We ran DFT-r2SCAN on ordered ZnSe₀.₂S₀.₈ (I4̄m2) and found that its electron mass (in the ab plane) is 0.19 m_e and its electron mass (along c) is 0.19 m_e. We ran DFT-r2SCAN on Zr3Ni4Bi2Sb2 (I-42m) and found that its electron mass (in the ab plane) is 0.81 m_e and its electron mass (along c) is 0.75 m_e. We ran r²SCAN+rVV10 on Fr₂HgPo₂ (C2/m) and found that its electron mass (at 18° from the normal to the bc plane) is 0.19 m_e, its electron mass (along b) is 0.25 m_e and its electron mass (at 18° from c) is 0.39 m_e. We ran DFT-r2SCAN on SrZr(AsO₄)₂ (P3̄m1) and found that its electron mass (in the ab plane) is 0.54 m_e and its electron mass (along c) is 3.5 m_e. We ran r²SCAN+rVV10 on KSrSb (P4/nmm) and found that its electron mass (in the ab plane) is 0.29 m_e and its electron mass (along c) is 0.46 m_e. When C₁₆H₁₆Cl₂GaNO₃ (P1̄) is calculated with r²SCAN+rVV10, the electron mass (at 13° from a) is 5.4 m_e and the electron mass (at 4° from [11−1]) is 11 m_e. We ran r²SCAN+rVV10 on Cs8OCl3F3 (R-3m) and found that its electron mass (in the ab plane) is 0.53 m_e and its electron mass (along c) is 0.57 m_e. When NaLaEuH6 (P3) is calculated with DFT-r2SCAN, the electron mass (in the ab plane) is 1.2 m_e and the electron mass (along c) is 0.70 m_e. When NH₄SmHP₃O₁₀ (P1̄) is calculated with r²SCAN+rVV10, the electron mass (at 9° from the normal to the ab plane) is 0.50 m_e, the electron mass (at 9° from b) is 0.53 m_e and the electron mass (at 11° from a) is 0.60 m_e. When SeBrCl₃ (Cc) is calculated with r²SCAN+rVV10, the electron mass (at 17° from a) is 0.57 m_e, the electron mass (along b) is 2.3 m_e and the electron mass (at 17° from the normal to the ab plane) is 2.7 m_e. We ran r²SCAN+U on Fr₂TiF₅ (Pmmm) and found that its electron mass (along a) is 6.4 m_e. We ran DFT-r2SCAN on SrNdCuS₃ (Pnma) and found that its electron mass (along b) is 0.37 m_e, its electron mass (along a) is 1.0 m_e and its electron mass (along c) is 1.1 m_e. We ran DFT-r2SCAN on Cd₃SeF₄ (Cc) and found that its electron mass (at 12° from a) is 0.29 m_e and its electron mass (across that direction) is 0.28 m_e. We ran r²SCAN+U+rVV10 on CoMoTeO₆ (P2₁2₁2) and found that its electron mass (along a) is 0.98 m_e, its electron mass (along b) is 1.5 m_e and its electron mass (along c) is 23 m_e. When La5O4F7 (C2) is calculated with DFT-r2SCAN, the electron mass (along b) is 2.1 m_e and the electron mass (along c) is 23 m_e. When BaCuF4 (I4/mcm) is calculated with DFT-r2SCAN, the electron mass (in the ab plane) is 27 m_e. When C₇H₄N₃OTl (P2₁/c) is calculated with r²SCAN+rVV10, the electron mass (along b) is 1.7 m_e, the electron mass (at 3° from a) is 3.4 m_e and the electron mass (at 3° from the normal to the ab plane) is 41 m_e. We ran DFT-r2SCAN on BaSn₂F₁₀ (C2/c) and found that its electron mass (along b) is 0.63 m_e, its electron mass (at 14° from [101]) is 0.70 m_e and its electron mass (along [10−1]) is 0.76 m_e. When BaMgCdF₆ (Imma) is calculated with DFT-r2SCAN, the electron mass (along b) is 0.58 m_e, the electron mass (along a) is 0.61 m_e and the electron mass (along c) is 0.63 m_e. When CsZn2CrBr8 (R-3) is calculated with r²SCAN+U+rVV10, the electron mass (in the ab plane) is 4.2 m_e and the electron mass (along c) is 24 m_e. We ran DFT-r2SCAN on KGaH₄ (Pnma) and found that its electron mass (along a) is 0.80 m_e, its electron mass (along c) is 1.4 m_e and its electron mass (along b) is 1.9 m_e. When C10H6Br4Cl2CuN2 (C2/c) is calculated with r²SCAN+rVV10, the electron mass (along b) is 23 m_e. When Cu₂Co(AsO₄)₂ (P1̄) is calculated with r²SCAN+U, the electron mass (at 6° from the normal to the bc plane) is 4.5 m_e, the electron mass (at 9° from [011]) is 18 m_e and the electron mass (at 18° from [01−1]) is 35 m_e. We ran r²SCAN+rVV10 on Fr₂Se₃ (Cmc2₁) and found that its electron mass (along a) is 0.28 m_e, its electron mass (along c) is 0.50 m_e and its electron mass (along b) is 2.9 m_e.